Pd3Cd (Pm-3m), on the lattice of Pd3In | PBEsol (remark: doubtful) | mean magnitude of the group velocity on the Fermi surface 3.317 10⁵ m/s
B11 TiAg (#129), uniaxial strain ε = +0.8% along [110] | HSE06 (remark: doubtful) | mean magnitude of the group velocity on the Fermi surface 5.419 10⁵ m/s
AuZn2 (#71), at the lattice parameters of AuAg2 | PBEsol+D3+SOC (remark: doubtful) | mean magnitude of the group velocity on the Fermi surface 11.85 10⁵ m/s
silver antimony ditelluride (AgSbTe2) (#65) | LDA (remark: doubtful) | mean magnitude of the group velocity on the Fermi surface 8.014 10⁵ m/s
VMnAl2 (#123), (001) in-plane biaxial strain of +3%, no out-of-plane cell relaxation | r2SCAN (remark: doubtful) | mean magnitude of the group velocity on the Fermi surface 3.259 10⁵ m/s | M_orb for the most magnetic atomic species 0.018 μ_B | ΔE vs. the undeformed cell 22.17 meV per atom | mean in-plane stress (negative in compression) 7.770 GPa
yttrium monobismuthide (YBi) (#221), at the lattice parameters of ScBi | PBEsol (remark: doubtful) | mean magnitude of the group velocity on the Fermi surface 3.619 10⁵ m/s
BaSrRhSi (#160) | r2SCAN-L (remark: doubtful) | mean magnitude of the group velocity on the Fermi surface 2.468 10⁵ m/s
L21 FeCo2Ge, ε_biax = -1% in the (110) plane | SOGGA | mean magnitude of the group velocity on the Fermi surface 2.063 10⁵ m/s | electron spin polarization in an energy window around E_F -68.99 % | maximum site-projected spin moment 2.734 μ_B | ΔE vs. the undeformed cell 2.988 meV per atom | mean in-plane stress (negative in compression) -3.993 GPa
L12 Ni3Fe (#221), (111) in-plane biaxial strain of +4.5%, no out-of-plane cell relaxation | r2SCAN (remark: doubtful) | mean magnitude of the group velocity on the Fermi surface 3.546 10⁵ m/s
Sr2PtHg (#160) | r2SCAN (remark: doubtful) | mean magnitude of the group velocity on the Fermi surface 5.282 10⁵ m/s
MgAg2Sn (P4/mmm) | WC (remark: doubtful) | mean magnitude of the group velocity on the Fermi surface 10.21 10⁵ m/s
La2AgHg (Fm-3m) | HSE06 | mean magnitude of the group velocity on the Fermi surface 4.896 10⁵ m/s | G_VRH 20.63 GPa | E_Hill 54.78 GPa | C11 72.37 GPa | C12 43.36 GPa | C44 26.12 GPa